Rh (fcc) sigma-3 (111)[1-10] symmetric tilt grain boundary containing Al, A = 0.75 nm² per solute
functional: RPBE
remark: the same calculation in r2SCAN missed its lab check
segregation energy from a substitutional site in bulk Rh (negative if bound) (most stable site): -0.07 eV